Pb2AcAgSe4 (No. 139)
functional: r²SCAN+SOC
ΔE_f: -1.00 eV per atom

SrNbO3 (I4/mcm)
functional: HISS
computed bandgap: 0.00 eV

TlMgO6Br (No. 149), lattice fixed to that of MgTlO6I
functional: r2SCAN meta-GGA
lowest zone-centre optic mode frequency (negative when imaginary): 81.45 cm^-1

Cd2Ag2Cs2Te3Se (No. 5)
functional: DFT (PBEsol)
average electron effective mass: 0.14 m_e

MgRh2Li (No. 225)
functional: PET-OMat-S (machine-learned potential)
ΔE_f: -0.16 eV per atom

Ga2PAs (No. 156), ε_biax = -1% in the (0001) plane
functional: SevenNet-0 (machine-learned potential)
ΔE vs. the undeformed cell: 1.679 meV atom⁻¹
⟨σ_∥⟩ (tension positive): -1.221 GPa

wurtzite BN, -2.4% uniaxial strain parallel to [1-100]
functional: B3LYP
computed bandgap: 7.17 eV
lab value: unstrained BN (hexagonal, P63/mmc): band gap = 5.96 eV (indirect)

Rb2AcYS4 (P2/m)
functional: SevenNet-l3i5 (machine-learned potential)
ΔE_f: -1.85 eV per atom